Computed values

## Re substitutional at the W site of freestanding single-layer 2H-WTe2
dielectric-dependent range-separated hybrid r²SCAN results
remark: such values missed their lab check
(+/0) defect level above the top of the valence band: 0.98 eV
(+/0) defect level below the bottom of the conduction band: 0.92 eV
charge-state transition energy E(+1/0) on the absolute vacuum scale: -4.22 eV
(0/-) defect level above the top of the valence band: 1.59 eV
(0/-) defect level below the bottom of the conduction band: 0.31 eV
charge-state transition energy E(0/-1) on the absolute vacuum scale: -3.61 eV

## V_O in a-In-Ga-Zn-O (In:Ga:Zn = 10:1:1), average for O sites with 3 In nearest neighbors
r2SCAN results
remark: a learned potential made the glass; not checked against measurements
ΔE relative to the O-site average, q = +2: -0.12 eV

## isolated system of one neutral fluorine atom and one neutral chlorine atom, lowest electronic state found, relative to the separated-atom limit
scalar-relativistic ωB97M-V results
remark: not checked against measurements
V(r = 0.8 Å): 73.51 eV
V(r = 0.9 Å): 39.74 eV
V(r = 1 Å): 20.71 eV
V(r = 1.1 Å): 9.879 eV
V(r = 1.2 Å): 3.709 eV
V(r = 1.3 Å): 0.255 eV

## gaseous MoMe5, name: pentamethylmolybdenum
r²SCAN-D4//ωB97X-D3(BJ) results
remark: not checked against measurements
VIE: 6.94 eV
first adiabatic ionization energy (cation relaxes to a rearranged structure): 6.54 eV
EA (vertical): 0.03 eV
electron affinity E(optimized neutral) − E(optimized anion): 0.97 eV
vertical detachment energy (VDE) of the anion: 2.12 eV

## near-interface V_O, monoclinic HfO2(001) on amorphous SiO2, interface 1, 3.4 Å deep in monoclinic HfO2, 3 bonds to Hf
TASK results
remark: one site in one model; shallow levels aren't counted; the defect moves or rebonds away from this site
lowest-formation-energy charge state at the VBM of monoclinic HfO2: 2 e
equilibrium charge state q for EF at the monoclinic HfO2 CBM: -2 e

## NiAl [Pm-3m], Ta on Al's site at the antiphase boundary on (110), with a shift of 1/2[1-11], after sliding sideways from the ideal structure
RPBE on r²SCAN geometries results
remark: not checked against measurements
segregation energy at the site closest to the fault plane (negative = bound): -0.163 eV

## TiI4 + HCl → TiClI3 + HI (gas-phase protonolysis)
ωB97X-D3(BJ) results
ΔS of reaction at 1 bar and 298 K: 18.6 J/(mol K)
zero-point energy correction to the reaction enthalpy: -2.0 kJ/mol

## phosphorus-doped oxide (PSG) with 1 P per 8 Si (Si32P4O74 cell), reaction P-O + HCl → P-Cl + H-O of one molecule with one P-O bond, local environment of one typical 1.57 Å bond: 4 O around the attacked P, 1 P and 1 Si around the departing O, with a 122° bond angle at the latter
r²SCAN+rVV10 results
remark: this method missed its lab check on reaction energies; the glass is a bond-switching model; other bonds change too
reaction energy ΔE referenced to the isolated molecule and the bare glass, negative if favorable: 1.05 eV

## amorphous oxide of In and Zn in the atomic ratio 1:2, O atom (bonded to 1 In and 2 Zn; to 2 In and 2 Zn without the defect; 2.56 Å from the defect) at an O vacancy holding two H (charge 0; as two H on metals; the missing O was bonded to 4 In; nearest metals In at 2.3 Å, In at 2.6 Å, In at 2.6 Å, In at 2.8 Å and Zn at 3.0 Å)
LAK on r²SCAN geometries results
remark: such values missed their lab check; a learned potential made the glass
C_Q(¹⁷O): 4.13 MHz

## Sn on Ga's site with added H near the interface of amorphous HfO2 on amorphous InGa3Zn2O8, 1.4 Å into the amorphous InGa3Zn2O8 from interface 1
HSE06 results
remark: one site in one model; one charge is only metastable; the glass itself may hold the carrier; the passivant doesn't stay bonded at the defect; this method missed its lab check
defect level (+1/0) above EV of a-InGa3Zn2O8: 3.15 eV

## gas-phase reaction Al(CH3)BrCl → AlBr + CH3Cl
PBE0-D3(BJ) results
remark: not checked against measurements
ΔH_rxn at 298 K: 290.6 kJ/mol
reaction entropy ΔS at T = 298 K and p = 1 bar: 121 J/(mol K)

## dissociative ionization of gas-phase NBr2 by electron impact to give NBr⁺ + Br + 2e⁻
PBE0-D3(BJ)//ωB97X-D3(BJ) results
remark: not checked against measurements
thermodynamic threshold energy at 0 K: 12.23 eV